First-principles data

Sr2CoWO6 [P21/c] by r2SCAN+U -> mean Co spin magnetic moment including the spin polarization it induces 3 μB